Simulation summary

DD-PBE0 on HSE06 geometries predicts that the (Ba(Hf) + Ti(Hf)) complex in monoclinic HfO2 (charge -1, spin 1/2, about C1 symmetry, nucleus: Ba with 8 O at 2.37 to 3.14 Å, part of the defect, 4.39 Å from the atom with the most spin) (remark: this charge is never the stable one; the isotropic part lacks core polarization) has an isotropic ¹³⁷Ba hyperfine coupling a of 49.7 MHz and an anisotropic ¹³⁷Ba hyperfine parameter b (A∥ = a + 2b) of 14.9 MHz.